First-principles data

Formula, Symmetry, Case, Method, Remark, Result
Sn8CSi, I-4, -, r²SCAN, -, "density 5.695 g/cm^3; nearest-neighbor distance averaged over all atoms 2.415 angstrom; lattice parameter a 9.665 angstrom; c-axis lattice parameter 6.180 angstrom; ⟨d_NN⟩ (C site, 4-fold coordination) 2.232 angstrom"
Mg3Pb2HgS6, "P3m1, #156", -, vdW-DF, doubtful, electron band mass 0.31 m_e
AlBAsSb, "Pmm2, #25", -1% biaxial strain in the (001) plane, GGA-PBEsol, -, "lowest zone-center optical phonon frequency (negative if imaginary) 63.89 cm⁻¹; average lattice thermal conductivity at 300 K 40.00 W/m·K; mean phonon thermal conductivity κ_ph at 300 K, excluding phonon-isotope scattering 41.02 W/m·K"
Cd3Hg3Se5Te, P3m1, "-1.5% biaxial strain in the (10-10) plane, other dimensions held", Stillinger-Weber (force field), -, lowest zone-center optical phonon frequency (negative if imaginary) 24.95 cm⁻¹
BaInGa2Ge, "Imm2, #44", -, HSEsol, -, electronic density of states near the Fermi level (within about 0.2 eV) 0.231 states/eV per atom
chalcopyrite CuGaTe2, I-42d, -, HSE06, -, volume 28 A^3/atom
Sc2SiGeO7, Cm, -1.5% biaxial strain in the (001) plane, r2SCAN+D3(BJ)-ATM, -, one-third of the trace of the high-frequency dielectric tensor 3.454; static refractive index n(0) averaged over directions 1.859
Al3NPAs, "P3m1, #156", -, r²SCAN, -, formation enthalpy -0.6 eV atom⁻¹
Cu3Au-type AuAg3, -, -, rSCAN, doubtful, electronic density of states near the Fermi level (within about 0.2 eV) 0.291 states/eV per atom; avg. Fermi velocity v_F 11.30 10⁵ m/s
Zn2InAl2, "I4/mmm, #139", -, vdW-DF-cx, -, formation enthalpy 0.1 eV atom⁻¹
Fr3Cs3H2Cl4, "C2/m, #12", -, HSE06, -, calculated electronic band gap 3.9 eV
AgAu5Sn2, "I4/mmm, #139", -, HSE06, -, calculated electronic band gap 0.0 eV
ZrMoSe3Te, "P3m1, #156", "+1% biaxial strain in the (0001) plane, other dimensions held", OFR2, -, electronic density of states near the Fermi level (within about 0.2 eV) 0.338 states/eV per atom
In3Al2P3As2, "Imm2, #44", -, MACE-MPA-0 (machine-learned potential), -, lowest zone-center optical phonon frequency (negative if imaginary) 51.21 cm⁻¹
ZrCu2Zn, "Fm-3m, #225", -, LDA, -, bulk modulus B_0 154 GPa
La2SbTe, "P4/mmm, #123", -, MS0, -, volume 34 A^3/atom
cubic titanium trialuminide, -, -0.5% biaxial strain in the (001) plane, PET-MAD-S 1.6 (machine-learned potential), -, volume 15 A^3/atom
Co3CuAl2, "P4mm, #99", -, HSE06, doubtful: it relaxed to a cell whose proportions differ from the given one's by over 8%, formation enthalpy -0.3 eV atom⁻¹
Ca2Pt3Zn, R-3m, -, AM05, -, volume 18 A^3/atom
B2NP, "P3m1, #156", -, GGA-PBEsol, without LO-TO splitting, top zone-centre optical mode 977 cm⁻¹
Pd3Si2, R-3m, -, r2SCAN+SOC, -, formation enthalpy -0.3 eV atom⁻¹
Ti4InGeC2, P-6m2, -, GGA-PBEsol, -, elastic stiffness c33 287.1 GPa; elastic stiffness c44 110.3 GPa; Poisson's ratio (Voigt–Reuss–Hill average) 0.206; polycrystalline longitudinal elastic wave velocity v_l 7.047 km/s; polycrystalline transverse sound velocity 4.287 km/s; Debye temperature from elastic constants 587.3 K
WAl, "Fd-3m, #227", -, HSE12, -, lowest zone-center optical phonon frequency (negative if imaginary) 153.6 cm⁻¹
Mg3RhGa2, Immm, +2% uniaxial strain along [100], r²SCAN, -, distance from rhodium to the furthest atom in its first coordination sphere 2.738 angstrom
SrAs3 (strontium triarsenide), "C2/m, #12", on the lattice of SrP3, GGA-PBEsol, without LO-TO splitting, top zone-centre optical mode 275 cm⁻¹
NbZnI4, "C2/m, #12", -, rVV10, without LO-TO splitting, top zone-centre optical mode 203 cm⁻¹
BaSi4O9, C2, -, r²SCAN, -, density 4.110 g/cm^3; nearest-neighbor distance averaged over all atoms 1.708 angstrom; lattice parameter a 7.087 angstrom; b 11.32 angstrom; c-axis lattice parameter 4.319 angstrom; lattice parameter β (conventional cell) 113.3 °
SrScAl2, "Amm2, #38", -, HSE06, -, volume 25 A^3/atom
BaHfRuAs2, "I-4m2, #119", -, SCAN, doubtful: it includes the strain energy of another functional's geometry, formation enthalpy -1.0 eV atom⁻¹
CaCuSn, "P4/nmm, #129", -, LDA, -, formation enthalpy -0.5 eV atom⁻¹
InAlWO6, "P-31c, #163", "+3% biaxial strain in the (0001) plane, other dimensions held", GGA-PBEsol, -, lowest zone-center optical phonon frequency (negative if imaginary) 87.92 cm⁻¹; one-third of the trace of the high-frequency dielectric tensor 5.263; static refractive index n(0) averaged over directions 2.294; Δn (n_e − n_o) -0.144
Li3AuCl4, "R3m, #160", -, PET-OMat-S (machine-learned potential), -, formation enthalpy -1.5 eV atom⁻¹